Calculated properties

pentatitanium trisilicide (Ti$_{5}$Si$_{3}$) in P6$_{3}$/mcm, #193, V_Ti–Br complex, energetically most favorable Ti site, Br adjacent to 5 Ti and 3 Si by r²SCAN -> vibrational energy ħω of Br in the fixed host (lowest of three modes) 16 meV, vibrational energy ħω of Br in the fixed host (middle of three modes) 27 meV, vibrational energy ħω of Br in the fixed host (highest of three modes) 29 meV